First-principles data

Within MACE-MPA-0 (machine-learned potential), ordered AgTa0.5Nb0.5O3 (space group P4/m) is found to have a bulk elastic modulus of 160 GPa.
Li2TaSbO6 (space group R-3) was studied in MACE-MPA-0 (machine-learned potential), where its bulk elastic modulus equals 136 GPa.
As measured, Au (Fm-3m) has a bulk modulus of 173.5 GPa (fcc, 298 K). Au (space group Fm-3m) was studied in PBE, where its bulk elastic modulus equals 141 GPa.
PbSi3C4 (space group P3m1) was studied in PET-OMat-S+D3(BJ) (machine-learned potential), where its bulk elastic modulus equals 170 GPa.
Within LDA, Laves phase CsBi2 (space group Fd-3m) is found to have a bulk elastic modulus of 34 GPa.
In experiments on InAs (Fm-3m), the bulk modulus is 40.6 GPa (6-coordinate, high-pressure phase). Within PBE, rock-salt indium(III) arsenide (space group Fm-3m) is found to have a bulk elastic modulus of 62 GPa.
Within PBE, ordered LuSb0.75P0.25 (space group Pm-3m) (remark: doubtful) is found to have a bulk elastic modulus of 67 GPa.
Within GFN1-xTB (tight binding), Co3IrSi4 (space group R3) is found to have a bulk elastic modulus of 171 GPa.